First-principles data

When the band of the N-C stretch of CH3 bonded to N (mixed with the skeletal bend at Hf bonded to three N and O; N-C stretch of CH2 bonded to C and N; the higher in wavenumber of 2 such; 2 modes per cell) at the reacting site before the step O-H* + O-Hf(NEtMe)3* → (O)2Hf(NEtMe)2* + HNEtMe (earlier: Hf(NEtMe)4 binds at O-H and loses NEtMe as HNEtMe) on amorphous SiO$_{2}$ with a surface OH density of 4.1 nm⁻² (1.5 nm² cell) is calculated with r²SCAN+rVV10 (remark: such values missed their lab check in r2SCAN+rVV10; one small patch, and a learned potential made the glass), the intensity-weighted mean harmonic frequency is 1130 1/cm.
When the band of the rock of CH2 bonded to C and Zn (one mode per cell) at the reacting site after the step O-H* + ZnEt2 → O-ZnEt* + C2H6 on hydroxylated monoclinic HfO$_{2}$($\bar{1}$11) slab carrying 2.3 bridging and 2.3 terminal OH groups per square nanometer (1.3 nm² cell) is calculated with PBEsol (remark: such values missed their lab check in r2SCAN+rVV10; the product may have lower forms), the ω$_{harm}$ is 619 1/cm.
We ran rev-vdW-DF2 on the band of the antisymmetric deformation of SiH3 bonded to Ge (4 modes per cell) at the reacting site after the step Si2H6(g) → SiH3* + SiH3* (at two bonded surface atoms (bare Ge and bare Ge)) on H-terminated Si(110) (apart from the reaction site) (1.3 nm² cell) (remark: the product may have lower forms) and found that its intensity-weighted mean harmonic frequency is 902 1/cm.